DFT results

| crystal | space group | case | functional | result |
|---|---|---|---|---|
| spinel CdS4Y2 | Fd-3m, #227 | - | DFT-PBE | calculated band gap 1.12 eV |
| InN4Sc2Y | I4/mmm, #139 | - | DFT-PBEsol | formation energy -1.37 eV/atom |
| Co4Fe5Mn | P4/mmm, #123 | - | DFT-r2SCAN | magnetic moment 2.44 μB/atom |
| N5NbTi3Zr | I4mm, #107 | -1.2% biaxial strain parallel to (001) | CHGNet 0.3.0 (machine-learned potential) | volume 10.4 Å³/atom |